{"compound": "TaC", "space_group": "P6₃/mmc", "method": "r²SCAN", "shear modulus [GPa]": 192, "Young's modulus [GPa]": 485, "measured": "TaC (B1, Fm-3m): shear modulus = 220 GPa (300 K); TaC (Fm-3m): Young's modulus = 560 GPa"}
{"compound": "CuBS2", "space_group": "Pna21", "method": "r²SCAN", "electronic permittivity by r2SCAN": 7.73}
{"compound": "SnTe2", "space_group": "P-3m1", "method": "vdW-DF3-opt2", "volume [Å³/atom]": 31.1}
{"compound": "Ga₂Se₅", "space_group": "Pnnm", "method": "r²SCANh", "electronic permittivity": 8.36, "lowest optical vibration at Γ [cm⁻¹]": -107, "highest vibration at Γ, with the longitudinal shift [cm⁻¹]": 300}
{"compound": "CrHf₂C₃", "space_group": "P6₃/mmc", "method": "r²SCAN", "shear modulus [GPa]": 167, "Young's modulus [GPa]": 405}
{"compound": "BeZn₃Se₄", "space_group": "P4̄3m", "method": "B3LYP", "calculated least direct gap [eV]": 2.98, "calculated band gap with spin-orbit coupling [eV]": 2.84, "density [g/cm³]": 4.83, "energy above competing phases [meV/atom]": 23}
{"compound": "TaTiN₂", "space_group": "P6₃/mmc", "method": "r²SCAN", "formation energy [eV/atom]": -1.58}
{"compound": "Mg₃K₂Te₄", "space_group": "C222", "method": "r²SCAN+rVV10", "volume [Å³/atom]": 34.0}
{"compound": "Na3Ca4(N3)3F8", "space_group": "C2/m", "method": "r²SCANh", "volume [Å³/atom]": 14.1}
{"compound": "PdCu3Be4", "space_group": "I4/mmm", "method": "r²SCAN", "formation energy [eV/atom]": -0.21}
{"compound": "ZnGa2GeN4", "space_group": "I-4", "method": "HSE06", "net magnetic moment [μB/atom]": 0.00}
{"compound": "Cu₂TlSbS₄", "space_group": "C222₁", "method": "HSE06", "calculated least direct gap [eV]": 1.18, "calculated band gap with spin-orbit coupling [eV]": 1.08, "density [g/cm³]": 5.45, "energy above competing phases [meV/atom]": 26}
{"compound": "Ta₄TiN₆", "space_group": "P6₃22", "system": "(112̄3)-oriented surface", "method": "r²SCAN", "surface energy [J/m2]": 2.51}
{"compound": "Ag₇Y₂O₂Br₇Cl₂", "space_group": "I4/mmm", "method": "r²SCAN", "net magnetic moment [μB/atom]": 0.00}
{"compound": "Si₂ON₂", "space_group": "Cmc2₁", "method": "r²SCAN+rVV10", "bulk modulus [GPa]": 126}
{"compound": "Ti₂Mg₂KrF₁₄", "space_group": "P1̄", "method": "r²SCAN", "volume [Å³/atom]": 15.0}